With DFT-PBE, we obtain for HfWO5 (No. 6) ((100) biaxial strain, ε = +2%) a lattice constant a of 3.890 Å, a lattice constant b of 3.902 Å, a lattice constant c of 6.793 Å, a density of 7.272 g/cm³, a mean distance to the nearest neighbour of 1.917 Å and a shortest distance from W to its first shell of neighbours of 1.801 Å.